Computed values

We ran r2SCAN+rVV10 on N₂ adsorption on the bare alpha-quartz SiO₂(0001) slab capped by siloxane bridges (coverage 0.70 per nm², intact) and found that its net Bader charge of the adsorbate is 0.00 e and its vacuum-level change caused by the adsorbate is 0.01 eV.
We ran rev-vdW-DF2 on Ru(CH3CH)Cp(CO)2 adsorbed on Ru(10-15) (remark: some starts fell apart, so it may be short-lived) and found that its net Bader charge of the adsorbate is -1.17 e, its ΔWF on adsorption, 1.69 nm² per adsorbate is -0.37 eV and its highest harmonic wavenumber of the adsorbate is 3124 1/cm.
We ran rev-vdW-DF2 on BH on B/Mo(110) at an B precoverage of 23.2 atoms/nm² (1.12 nm² cell) and found that its net Bader charge of the adsorbate is 0.36 e, its work-function difference between the surface with and without the adsorbate is -0.20 eV and its highest harmonic wavenumber of the adsorbate is 2551 1/cm.
We ran rev-vdW-DF2 on Al(CH₃) adsorbed on the Rh(211) surface and found that its net Bader charge of the adsorbate is 1.25 e, its ΔWF on adsorption, 1.07 nm² per adsorbate is -0.06 eV and its highest harmonic wavenumber of the adsorbate is 3019 1/cm.